Simulation summary

When Ga1 Ge2 Si1 in I4̄2d is calculated with r2SCAN meta-GGA, the mean atomic volume is 22.2 A^3/atom.

We ran r2SCAN meta-GGA on Ca1 Ga2 Zn3 in Immm and found that its mean atomic volume is 18.3 A^3/atom.